Computed values

According to DFT-r2SCAN, Hf6IrN in P-1 has a ⟨q_Bader⟩(Hf) of 0.80 e, a ⟨q_Bader⟩(Ir) of -2.83 e and a ⟨q_Bader⟩(N) of -1.98 e.

At the DFT-r2SCAN level, Cu4RhLa in Cmmm, orthorhombic shows a volume per atom of 15.6 Å3/atom.

At the DFT-r2SCAN level, MnZn6Ga in Amm2 shows a minimum manganese–gallium bond distance d_min of 2.68 Å and a smallest zinc–zinc separation d_min of 2.69 Å.

According to r2SCAN+rVV10, C17H6F4I2N2O in P-1, triclinic has an E_hull of 361 meV per atom, an atomisation energy per atom of 5.31 eV/atom, a ρ_calc of 2.41 g/cm^3 and an E_form (SOC) of -0.189 eV/atom.

At the DFT-r2SCAN level, LaScSe2 in R-3m shows a bulk modulus B0 of 79 GPa.

According to DFT-r2SCAN, Ag4Ca2Ba3 in C2/m, monoclinic has a ρλ along the worst axis of 52.4 ×10⁻¹⁶ Ω m² and a spin polarization of the current of -3 %.

According to DFT-r2SCAN, RhSr in P63/mmc, hexagonal has a ratio of absorption cross-section to particle volume for a small sphere suspended in water at wavelengths of 400 to 700 nm of 13 μm²/μm³ and a ratio of absorption cross-section to particle volume for a small sphere suspended in water at wavelengths of 700 to 1350 nm of 4.2 μm²/μm³.

At the r2SCAN+U level, RhCu6F12 in R-3, rhombohedral shows a computed band gap of 0.00 eV.